Q: What does LDA give for Li2CuBi (#225)?
A: The calculated band gap is 0.00 eV.

Task: estimate the HSE06@PBE result for germanium difluoride (GeF2) (#225).
Answer: calculated smallest direct gap 5.478 eV

Task: estimate the r2SCAN result for Sr3Hf2SnO9 (#123).
Answer: hole mass (harmonic mean over directions) 1.366 m_e

Q: What does MS2 give for ordered ZnS0.75Se0.25 (#160)?
A: The mean electron effective mass is 0.16 electron masses.